Simulation summary

| compound | symmetry | method | volume [Å³/atom] |
|---|---|---|---|
| monoclinic ScGaTiO₅ | P2₁/c, No. 14 | r²SCAN+U | 11.0 |
| triclinic V₂OCl₄ | P1̄, No. 2 | HSE06+D3 | 19.9 |